Computed values

crystal; case; functional; remark; infrared intensity gained (per cell, as that of one line of the same height) [km/mol]
Q³ α-cristobalite SiO2(101) surface (4.9 SiOH nm⁻²); "gain peak (mostly the O-H stretch of weakly hydrogen-bonded OH bonded to Si; the lower in wavenumber of 2 such) in the infrared difference spectrum (after less before, reacting groups only, field normal to the surface, 20 cm-1 line width) of the step O-MoCl4* + BEt3 → O-MoEtCl3* + BEt2Cl (earlier: MoCl5 binds at O-H and loses Cl as HCl), A_cell = 1.6 nm²"; r2SCAN+rVV10; "not checked against measurements; the product may have lower forms"; 52